Computed values

Task: estimate the PET-OMAD-S (machine-learned potential) result for Al2TaNb in Cmmm, no. 65.
Answer: V/N 16.4 Å3/atom

Q: What does DFT-r2SCAN give for KIBr2 in P63/mmc, no. 194?
A: The relative permittivity εr (electronic contribution, averaged over directions) is 2.855, the long-wavelength refractive index n∞ averaged over polarisation directions is 1.690 and the optical birefringence (extraordinary minus ordinary) is 0.635.

Task: estimate the MACE-MPA-0 (machine-learned potential) result for GaNi2Co in P4/mmm, no. 123.
Answer: elastic stiffness constant C44 108.1 GPa, VRH Poisson's ratio 0.306, longitudinal sound velocity vl (polycrystalline) 5.500 km s⁻¹, speed of sound (shear waves, polycrystal) 2.908 km s⁻¹ and Debye temperature from elastic constants 428.6 K

Q: What does DFT-HSE06 give for NaCsSe in P4/nmm, no. 129 (on the lattice of RbNaSe)?
A: The theoretical bandgap energy is 3.35 eV.